DFT results

r2SCAN meta-GGA predicts that Al<sub>7</sub>Mg<sub>3</sub>O<sub>22</sub>Si<sub>4</sub> in Amm2, no. 38 has a shortest Si–O distance of 1.58 Å, a shortest Al–O distance of 1.67 Å and a shortest Mg–O distance of 1.98 Å.
r2SCAN+rVV10 predicts that C<sub>15</sub>H<sub>12</sub>N<sub>6</sub>O<sub>3</sub>Zn in P-1, no. 2 has a shortest O–H distance of 0.98 Å, a shortest C–H distance of 1.09 Å, a shortest C–N distance of 1.16 Å, a nearest-neighbour C–C distance of 1.38 Å, a shortest Zn–N distance of 2.08 Å and a shortest Zn–O distance of 2.09 Å.